In2TeSe, isolated sheet | PBEsol | CBM depth below vacuum 3.7 eV
(001)-oriented rock-salt ZnO surface, 6.4 Å thick layer | MS2 | CBM depth below vacuum 4.3 eV [experiment: ZnO (P63mc): electron affinity 4.35 eV (approximate)]
PbSe (space group Cmcm, no. 63), isolated sheet, 3 layers thick | PBE | CBM depth below vacuum 3.5 eV [experiment: PbSe (Fm-3m): electron affinity 4.2 eV]
(11-20)-oriented Al2PSb surface (space group R3m, no. 160), 8.2 Å thick layer | HSE06 | CBM depth below vacuum 4.1 eV
wurtzite CdS (space group P63mc), (10-10) surface, 10.9 Å film | PBE0@PBE | CBM depth below vacuum 4.0 eV [experiment: CdS (P63mc): electron affinity 4.5 eV (n-type)]
(11-20)-oriented Cd2HgZn2S5 surface (space group R3m, no. 160), 6.0 Å thick layer | r²SCAN+rVV10 | CBM depth below vacuum 4.0 eV
BP (space group P63/mmc, no. 194), isolated sheet, 2 layers thick | SCAN | CBM depth below vacuum 4.6 eV
(110)-oriented LaNO4 surface (space group I41/amd, no. 141), 10.0 Å thick layer | PBE0@PBE | CBM depth below vacuum 1.8 eV
(11-20)-oriented GaAlNAs surface (space group P3m1, no. 156), 8.8 Å thick layer | r²SCAN | CBM depth below vacuum 3.9 eV
(11-20)-oriented Sn2CGe surface (space group R3m, no. 160), 3.9 Å thick layer | revPBE | CBM depth below vacuum 3.9 eV
LaBiO2I2, isolated sheet | PBEsol (remark: doubtful) | CBM depth below vacuum 5.1 eV
Si3N4, thin (0001)-oriented layer, ≈7 Å thick, N → Sb substitution at the outermost N sites | LDA | CBM depth below vacuum 4.1 eV
(11-20)-oriented Si3CGe2 surface (space group P3m1, no. 156), 3.6 Å thick layer | PBEsol | CBM depth below vacuum 4.4 eV
Sb2SSeTe (space group R3m, no. 160), isolated sheet, 2 layers thick | r²SCAN+D3(BJ) (remark: doubtful) | CBM depth below vacuum 4.4 eV
(100)-oriented NaLaTi2O6 surface (space group I-42m, no. 121), 10.9 Å thick layer | PBE | CBM depth below vacuum 3.8 eV
(110)-oriented NaLiCl2 surface (space group P4/mmm, no. 123), 5.4 Å thick layer | r²SCAN | CBM depth below vacuum 1.0 eV